DFT results

r²SCAN predicts that monoclinic PdPtZn [No. 8] has an intensity reflection coefficient at 450 nm of 56 %, an intensity reflection coefficient at 550 nm of 61 %, an intensity reflection coefficient at 633 nm of 64 % and an intensity reflection coefficient at 650 nm of 65 %.
HSE06 predicts that cubic Rb2MnGeCl6 [No. 225] has a calculated Eg of 3.43 eV.